Computed values

MACE-MPA-0 (machine-learned potential) run on Sc4GaGeC2 (space group P-6m2) finished: isotropic shear modulus μ (Hill approximation) = 58.73 GPa, E_VRH = 143.0 GPa, second-order elastic constant C11 = 164.1 GPa, second-order elastic constant C12 = 58.92 GPa, second-order elastic constant C13 = 36.59 GPa, second-order elastic constant C33 = 168.3 GPa
CAM-B3LYP run on NaLiMgCoF6 (space group R3) finished: isotropic shear modulus μ (Hill approximation) = 38.74 GPa, E_VRH = 100.3 GPa, second-order elastic constant C11 = 132.5 GPa, second-order elastic constant C12 = 55.50 GPa, second-order elastic constant C13 = 56.54 GPa, second-order elastic constant C33 = 128.6 GPa
MACE-MPA-0 (machine-learned potential) run on SrCa3Ag2Pd2 (space group P-4m2) finished: isotropic shear modulus μ (Hill approximation) = 16.52 GPa, E_VRH = 43.25 GPa, maximum zone-centre vibrational frequency of the computational cell = 171.3 cm^-1, energy relative to the composition-weighted average of SrCa3Pd4 and SrCa3Ag4 in their P4/mmm forms = 3.996 meV atom⁻¹, Hill-averaged Poisson ratio = 0.309, polycrystalline longitudinal sound velocity = 3.352 km/s
PET-MAD-S 1.6 (machine-learned potential) run on Cs2TlSb (space group Imm2) finished: isotropic shear modulus μ (Hill approximation) = 8.42 GPa, E_VRH = 20.82 GPa, Hill-averaged Poisson ratio = 0.236, polycrystalline longitudinal sound velocity = 2.103 km/s, speed of sound (shear waves, polycrystal) = 1.236 km/s, ΘD (elastic) = 115.0 K
MACE-MPA-0 (machine-learned potential) run on WNi3 (space group P63/mmc) finished: isotropic shear modulus μ (Hill approximation) = 89.81 GPa, E_VRH = 236.7 GPa, second-order elastic constant C11 = 335.9 GPa, second-order elastic constant C12 = 146.6 GPa, second-order elastic constant C13 = 144.3 GPa, second-order elastic constant C33 = 410.3 GPa
MACE-MPA-0 (machine-learned potential) run on Ba2ScTiO6 (space group Fm-3m) finished: isotropic shear modulus μ (Hill approximation) = 66.99 GPa, E_VRH = 173.1 GPa, second-order elastic constant C11 = 238.6 GPa, second-order elastic constant C12 = 88.59 GPa, second-order elastic constant C44 = 62.13 GPa, Hill-averaged Poisson ratio = 0.292
DFT-PBEsol run on PbSnSSe (space group P21/m) finished: isotropic shear modulus μ (Hill approximation) = 31.03 GPa, E_VRH = 78.58 GPa, Hill-averaged Poisson ratio = 0.266, polycrystalline longitudinal sound velocity = 3.732 km/s, speed of sound (shear waves, polycrystal) = 2.106 km/s, ΘD (elastic) = 235.6 K
DFT-PBEsol run on CuAgSi4P6 (space group Cm) finished: isotropic shear modulus μ (Hill approximation) = 48.09 GPa, E_VRH = 124.3 GPa, maximum zone-centre vibrational frequency of the computational cell = 520.8 cm^-1, energy relative to the composition-weighted average of CuSi2P3 and AgSi2P3 in their Imm2 forms = 7.262 meV atom⁻¹, Hill-averaged Poisson ratio = 0.292, polycrystalline longitudinal sound velocity = 6.809 km/s
MACE-MPA-0 (machine-learned potential) run on CoPt2Ni2 (space group R3m) finished: isotropic shear modulus μ (Hill approximation) = 79.97 GPa, E_VRH = 214.1 GPa, second-order elastic constant C11 = 374.7 GPa, second-order elastic constant C12 = 172.7 GPa, second-order elastic constant C13 = 145.2 GPa, second-order elastic constant C33 = 322.4 GPa
DFT-PBEsol run on PbCd3S4 (space group Cm) finished: isotropic shear modulus μ (Hill approximation) = 12.39 GPa, E_VRH = 33.50 GPa, Hill-averaged Poisson ratio = 0.352, polycrystalline longitudinal sound velocity = 3.128 km/s, speed of sound (shear waves, polycrystal) = 1.494 km/s
SevenNet-0 (machine-learned potential) run on Ca2MgS3 (space group Immm) finished: isotropic shear modulus μ (Hill approximation) = 30.85 GPa, E_VRH = 79.55 GPa, Hill-averaged Poisson ratio = 0.289, polycrystalline longitudinal sound velocity = 6.360 km/s, speed of sound (shear waves, polycrystal) = 3.462 km/s, ΘD (elastic) = 413.0 K
MACE-MPA-0 (machine-learned potential) run on Nb5V3Pd (space group Imm2) finished: isotropic shear modulus μ (Hill approximation) = 42.86 GPa, E_VRH = 119.0 GPa, maximum zone-centre vibrational frequency of the computational cell = 212.9 cm^-1, energy relative to the composition-weighted average of Nb8Pd and V8Pd in their I4/mmm forms = 19.81 meV atom⁻¹, Hill-averaged Poisson ratio = 0.388, polycrystalline longitudinal sound velocity = 5.349 km/s
PET-OMAD-S (machine-learned potential) run on Ga4Al2AsSb5 (space group C2) finished: isotropic shear modulus μ (Hill approximation) = 28.44 GPa, E_VRH = 71.89 GPa, Hill-averaged Poisson ratio = 0.264, theoretical Vickers hardness (Hv, empirical model) = 4.295 GPa, polycrystalline longitudinal sound velocity = 4.173 km/s, speed of sound (shear waves, polycrystal) = 2.364 km/s
SevenNet-l3i5 (machine-learned potential) run on ZrGe3O8 (space group P2) finished: isotropic shear modulus μ (Hill approximation) = 77.84 GPa, E_VRH = 206.6 GPa, energy relative to the composition-weighted average of GeO2 and ZrO2 in their Pbcn forms = 36.99 meV atom⁻¹, Hill-averaged Poisson ratio = 0.327, polycrystalline longitudinal sound velocity = 7.197 km/s, speed of sound (shear waves, polycrystal) = 3.650 km/s
PET-OMAD-S+D3(BJ) (machine-learned potential) run on AlGa3Te10 (space group P1) finished: isotropic shear modulus μ (Hill approximation) = 20.58 GPa, E_VRH = 51.13 GPa, maximum zone-centre vibrational frequency of the computational cell = 346.6 cm^-1, energy relative to the composition-weighted average of Al2Te5 and Ga2Te5 in their C2/m forms = 1.051 meV atom⁻¹, Hill-averaged Poisson ratio = 0.242
MACE-MPA-0 (machine-learned potential) run on V8Co (space group I4/mmm) finished: isotropic shear modulus μ (Hill approximation) = 53.44 GPa, E_VRH = 147.1 GPa, second-order elastic constant C11 = 287.8 GPa, second-order elastic constant C12 = 150.7 GPa, second-order elastic constant C13 = 154.7 GPa, second-order elastic constant C33 = 285.7 GPa
PET-OMAD-S (machine-learned potential) run on Hf5TiMo2C4N4 (space group C2) finished: isotropic shear modulus μ (Hill approximation) = 155.9 GPa, E_VRH = 387.2 GPa, maximum zone-centre vibrational frequency of the computational cell = 714.0 cm^-1, energy relative to the composition-weighted average of Ti3MoC2N2 and Hf3MoC2N2 in their Imm2 forms = 13.83 meV atom⁻¹, Hill-averaged Poisson ratio = 0.242, polycrystalline longitudinal sound velocity = 6.298 km/s
MACE-MPA-0 (machine-learned potential) run on Au4Ag3Sn2 (space group C2/m) finished: isotropic shear modulus μ (Hill approximation) = 8.18 GPa, E_VRH = 23.74 GPa, Hill-averaged Poisson ratio = 0.452, polycrystalline longitudinal sound velocity = 2.687 km/s, speed of sound (shear waves, polycrystal) = 0.798 km/s, ΘD (elastic) = 100.8 K
DFT-HSE06 run on Cd2MnNbO6 (space group C2) (remark: not the ground state) finished: isotropic shear modulus μ (Hill approximation) = 75.43 GPa, E_VRH = 194.7 GPa, maximum site-projected spin moment = 3.476 μ_B, Hill-averaged Poisson ratio = 0.290, polycrystalline longitudinal sound velocity = 6.185 km/s, speed of sound (shear waves, polycrystal) = 3.361 km/s
DFT-PBEsol run on AgCuIn2S4 (space group I-42m) finished: isotropic shear modulus μ (Hill approximation) = 21.20 GPa, E_VRH = 57.79 GPa, second-order elastic constant C11 = 87.63 GPa, second-order elastic constant C12 = 64.35 GPa, second-order elastic constant C13 = 60.92 GPa, second-order elastic constant C33 = 84.57 GPa
PET-OMat-S (machine-learned potential) run on Y3AuZn2 (space group P-3m1) finished: isotropic shear modulus μ (Hill approximation) = 31.63 GPa, E_VRH = 81.88 GPa, second-order elastic constant C11 = 113.0 GPa, second-order elastic constant C12 = 46.48 GPa, second-order elastic constant C13 = 40.69 GPa, second-order elastic constant C33 = 115.1 GPa
DFT-PBEsol run on In4GaAs4Sb (space group Imm2) finished: isotropic shear modulus μ (Hill approximation) = 25.82 GPa, E_VRH = 66.84 GPa, Hill-averaged Poisson ratio = 0.294, theoretical Vickers hardness (Hv, empirical model) = 3.899 GPa, polycrystalline longitudinal sound velocity = 3.982 km/s, speed of sound (shear waves, polycrystal) = 2.150 km/s
MACE-MPA-0 (machine-learned potential) run on PdFe3CuNi2 (space group P1) finished: isotropic shear modulus μ (Hill approximation) = 61.09 GPa, E_VRH = 163.1 GPa, maximum zone-centre vibrational frequency of the computational cell = 230.1 cm^-1, energy relative to the composition-weighted average of PdCu4Ni2 and PdFe4Ni2 in their P-1 forms = -7.744 meV atom⁻¹, Hill-averaged Poisson ratio = 0.335, polycrystalline longitudinal sound velocity = 5.295 km/s
rVV10 run on MgBrAt (space group C2/m) finished: isotropic shear modulus μ (Hill approximation) = 8.82 GPa, E_VRH = 23.11 GPa, Hill-averaged Poisson ratio = 0.310